compound	symmetry	system	functional	WF [eV]
(100)-oriented AuLiO surface	I4/mmm, tetragonal	slab thickness = 13.8 Å	r2SCAN+SOC	6.01
LaPdGa3	I-4m2	(100) surface, 8.5 Å film	DFT (PBE)	3.44